Simulation summary

PBE gives the (101) facet of Co₂B in I4/mcm, No. 140 (film 4.8 angstroms in thickness) a N(E) within ~0.2 eV of E_F of 1.255 states/eV per atom, an electron spin polarization in an energy window around E_F of -64.76 % and a highest spin magnetic moment among all atomic sites of 1.195 μ_B.
vdW-DF-cx gives a neutral V_Cl center in NbS₂Cl₂ in C2/m, No. 12 (30-atom supercell, elemental reference states) (remark: doubtful: it includes the strain energy of another functional's geometry) a formation enthalpy of 3.68 eV.